(112̄0)-oriented Si₃GeSn₂ surface in P3m1, 4.2 Å layer with hydrogen surface passivation / DFT (PBE) / distance between the slab's top and bottom atomic planes, not counting H: 2.224 Å / minimum pair distance r_min (H atoms omitted): 2.361 Å
GeSi3 in Pmma, (110) surface, 4.1 Å film, hydrogen-capped / r2SCAN meta-GGA / distance between the slab's top and bottom atomic planes, not counting H: 2.605 Å / minimum pair distance r_min (H atoms omitted): 2.334 Å
(1 1 0)-oriented zinc-blende SiGe surface in F4̄3m, 7.9 Å layer with hydrogen surface passivation / DFT (PBEsol) / distance between the slab's top and bottom atomic planes, not counting H: 5.822 Å / minimum pair distance r_min (H atoms omitted): 2.382 Å
(101̄0)-oriented SnGe surface in P6₃mc, 7.4 Å layer with hydrogen surface passivation / DFT-LDA / distance between the slab's top and bottom atomic planes, not counting H: 4.846 Å / minimum pair distance r_min (H atoms omitted): 2.597 Å
C in Fd-3m, (111) surface, 6.2 Å film, hydrogen-capped / DFT (PBEsol) / distance between the slab's top and bottom atomic planes, not counting H: 4.574 Å / minimum pair distance r_min (H atoms omitted): 1.530 Å
diamond cubic Si in Fd-3m, (001) surface, 9.5 Å film, hydrogen-capped / DFT (PBEsol) / distance between the slab's top and bottom atomic planes, not counting H: 8.089 Å / minimum pair distance r_min (H atoms omitted): 2.338 Å
diamond-cubic Ge in Fd-3m, (110) surface, 10.2 Å film, hydrogen-capped / DFT (PBE) / distance between the slab's top and bottom atomic planes, not counting H: 8.043 Å / minimum pair distance r_min (H atoms omitted): 2.470 Å
SnSi in Pmma, (100) surface, 8.4 Å film, hydrogen-capped / DFT (PBE) / distance between the slab's top and bottom atomic planes, not counting H: 6.498 Å / minimum pair distance r_min (H atoms omitted): 2.364 Å
(101̄0)-oriented 2H-SiC surface in P6₃mc, 10.7 Å layer with hydrogen surface passivation / DFT (PBE) / distance between the slab's top and bottom atomic planes, not counting H: 8.876 Å / minimum pair distance r_min (H atoms omitted): 1.881 Å
α-Sn in Fd-3m, (110) surface, 9.4 Å film, hydrogen-capped / DFT (PBE) / distance between the slab's top and bottom atomic planes, not counting H: 6.913 Å / minimum pair distance r_min (H atoms omitted): 2.851 Å
Si2GeSn in R3m, (11-20) surface, 8.2 Å film, hydrogen-capped / DFT (PBEsol) / distance between the slab's top and bottom atomic planes, not counting H: 6.310 Å / minimum pair distance r_min (H atoms omitted): 2.343 Å
(1 0 1)-oriented SnSi₂ surface in I4₁/amd, 4.0 Å layer with hydrogen surface passivation / DFT (PBEsol) / distance between the slab's top and bottom atomic planes, not counting H: 2.997 Å / minimum pair distance r_min (H atoms omitted): 2.326 Å